Calculations on Al5SiS4 (space group I4/m) (at 4 GPa) with hybrid DFT (HSE06) yield a calculated band gap of 0.00 eV.